{"compound": "layered perovskite In2La2BaO7", "system": "fluorine incorporated on the oxygen sublattice (F_O), site 8j at 0.31 0.31 0.29", "method": "r2SCAN with HSE06 band edges", "transition level ε(+1/-1) measured from the VBM [eV]": 3.32, "transition level ε(+1/-1) measured down from the CBM [eV]": 0.76}
{"compound": "corundum-type Cr2O3", "system": "(01-12) surface, terminated by O over Cr", "method": "r2SCAN+U", "outward shift δz of outer O atoms with respect to mid-slab [angstrom]": -0.05}
{"compound": "rhombohedral AlLaH6", "space_group": "R-3m", "system": "(01-12) surface, terminated by H over 2 H", "method": "r²SCAN", "outward shift δz of outer H atoms with respect to mid-slab [angstrom]": -0.07}
{"compound": "In6Se7", "space_group": "P21/m", "system": "Cl on Se's site, site 2e at 0.83 0.25 0.97", "method": "r2SCAN+rVV10 with HSE06 band edges", "remark": "further charges may be stable", "transition level ε(+1/0) measured from the VBM [eV]": 0.30, "transition level ε(+1/0) measured down from the CBM [eV]": 0.00}